Crystal & Case & Method & Remark & Result \\
\hline
bare, unpassivated NiSi(010) (space group No. 62, Pnma setting, b shortest) & surface Ni atom (bonded to 4 Si, and to Cl and Zr of the adsorbate; level with the adsorbate-free surface's top heavy atom; one of 2 alike) beside intact adsorbed ZrCl4, adsorbate coverage of 0.89 per nm² & RPBE ΔSCF on r²SCAN+rVV10 geometries & its lab check passed, but had no case like this; the thin slab distorts; the surface is metastable, as it has a lower form; its calibration, in a metal, may not carry over; a bond of the surface opens & binding energy of the Ni 2p3/2 photoemission line (zero at the Fermi level, calibrated using one measured line) 852.73 eV \\
clean NiAl(110) & surface Ni atom (bonded to 6 Al and 4 Ni, and to C of the adsorbate; level with the adsorbate-free surface's top heavy atom; one of 2 alike) beside intact adsorbed W(CO)6, adsorbate coverage of 1.08 per nm² & r²SCAN ΔSCF on r²SCAN+rVV10 geometries & its lab check passed, but had no case like this; at best metastable, as a reacted form is lower & binding energy of the Ni 2p3/2 photoemission line (zero at the Fermi level, calibrated using one measured line) 853.60 eV; Ni 2p3/2 binding energy shift relative to the substrate peak 0.73 eV; Ni 2p3/2 XPS shift due to initial-state effects, measured from the substrate's own peak 0.72 eV; final-state relaxation term in BE(Ni 2p3/2) − BE(substrate Ni 2p3/2) 0.01 eV \\